Computed values

According to r²SCAN+D4, RhTe6Cl3 in R-3c has a splitting between the spin-up and spin-down valence band maxima of 0.00 eV.

At the r²SCAN level, MgCdS2 in P3m1 shows a me* of 0.23 m₀.

According to r²SCAN+rVV10, beta-copper tetraiodomercurate has a D_calc of 6.18 g/cm³, an E_compound − E_competing phases of 5 meV per atom and an atomisation energy per atom of 2.36 eV per atom. As measured, Cu2HgI4 (I-42m) has a density of 6.116 g/cm³ (tetragonal (red)).

According to r²SCAN+rVV10, hexagonal lithium chloride in P6₃mc, no. 186 has an enthalpy of formation of -2.1 eV per atom. In the lab, LiCl (Fm-3m) shows a formation enthalpy of -408.6 kJ/mol (298 K).

At the r²SCAN level, monoclinic NaHf₂S₄ in P2/m, no. 10 shows a magnetic moment of 0.0 μB/atom.

According to r²SCAN with independent particles and r²SCAN's gap, Na4SbH in Cmc21 has an IPA optical dielectric constant of 6.58 and a spread of the absorption onset energy E_onset between polarisations of 0.12 eV.

At the DD-r²SCANH with spin-orbit coupling level, triclinic Li₂NbSbO₆ in P1̄, no. 2 shows a calculated band gap of 6.3 eV.

At the a constant relaxation time in r²SCAN with spin-orbit coupling level, trigonal Na₂CeP₂ in P3̄m1, no. 164 (temperature: 600, doping: 21) shows a thermoelectric power for 10²¹ electrons/cm³ at 600 K assuming a constant relaxation time of -377 μV/K and a thermopower at 600 K for hole doping of 10²¹ cm⁻³ within the constant scattering time approximation of 224 μV/K.